First-principles data

According to r²SCAN, Ni3Cu3Te (space group C2/m) (remark: the magnetic order is undecided) has a net magnetic moment of 0.0 μB per atom.
At the r²SCAN level, ZrFe4P2 (space group P42/mnm) shows a net magnetic moment of 1.3 μB per atom.
According to HSE, CrMoO3 (space group R-3) has a net magnetic moment of 0.0 μB per atom.
According to r2SCAN+rVV10, W2Te3 (space group P4/nmm) has a net magnetic moment of 0.0 μB per atom.